crystal & space group & system & theory & remark & result & measured \\
\hline
ZrO2 & P42/nmc & (100) surface, 7.1 Å film & DFT (PBEsol) & - & calculated band gap 3.43 eV & bulk ZrO2 (tetragonal, P42/nmc): band gap = 5.8 eV \\
MgFeB4 & P6/mmm & (11-20) surface, 4.5 Å film & DFT (PBE) & - & surface energy 2.09 J/m² & - \\
Cl3K2Na & P-3m1 & neutral interstitial K, -1.2% biaxial strain in the (0001) plane (cubic {111}), 24-atom supercell & DFT (PBE) & - & largest shift of a host atom 2.685 Å & - \\
ZrTi3Si4 & Pm & Sc substituting for Zr, under -2.4% of biaxial strain in the (100) plane (on the ordered crystal's own axes), 1 in 4 & DFT-LDA & doubtful: it includes the strain energy of another functional's geometry & substitution energy 0.22 eV & - \\
AgAl6AuLa2 & P4mm & - & PBE+D3(BJ) & - & density of states within about 0.4 eV of the Fermi level 0.286 states/eV per atom & - \\
Cl9Cs3P2 & P-3m1 & - & r2SCAN meta-GGA & - & calculated widest gap near the Fermi level 2.337 eV; calculated gap between filled and empty levels 2.337 eV & - \\
B2InN3 & P3m1 & Sn substituting for In (site 2 of 2), 1 of 8 replaced & DFT (PBEsol) & - & lattice constant a 2.841 Å; lattice constant c 14.87 Å; mean distance from the doped site to its 4 nearest neighbours 2.058 Å; change in volume per atom 0.115 % & - \\
BaHfO6PbSr & Pmmm & - & DFT (PBEsol) & doubtful: the cell and its end members may not have kept one structure & energy of mixing from Ba2HfPbO6 and Sr2HfPbO6 in the P4/mmm structure 0.996 meV/atom & - \\
PbGe & F-43m & - & vdW-DF-cx & - & density of states within about 0.4 eV of the Fermi level 0.178 states/eV per atom & - \\
Ir2O8TiW & Immm & neutral Ir vacancy, 24-atom supercell & r2SCAN meta-GGA & - & density of states within about 0.4 eV of the Fermi level 0.346 states/eV per atom & - \\
AlB3Ga2N6 (010) & Cm & thickness t = 12.9 Å & r2SCAN meta-GGA & doubtful: the cells may differ in a second way, such as a distortion that only some of them made, so their differences needn't come from the stated change & surface energy 0.29 J/m² & - \\
ordered Ge0.25Si0.75O2 & P2/m & - & PBE0 & - & calculated widest gap near the Fermi level 6.720 eV; calculated gap between filled and empty levels 6.720 eV & - \\
AlAsGaN & P3m1 & Cd substituting for Al, -1% biaxial strain in the (0001) plane (indexed on the ordered cell), 1 in 9 & DFT (PBE) & doubtful: it includes the strain energy of another functional's geometry & substitution energy 2.01 eV & - \\
m-lanthanum niobate (010) & - & thickness t = 5.7 Å & DFT (PBEsol) & - & mean distance to the nearest neighbour 1.927 Å; distance between the film's outermost nuclei 4.724 Å; shortest distance between two atoms 1.825 Å & - \\
ordered SnS0.2Se1.8 & P3m1 & Sb substituting for Se (site 8 of 9), 1 of 27 replaced & r2SCAN+rVV10 & doubtful: it includes the strain energy of another functional's geometry & substitution energy 2.16 eV & - \\
Al2O7Si2 (001) & C2/c & thickness t = 4.4 Å & DFT (PBEsol) & - & ionization potential 6.31 eV & - \\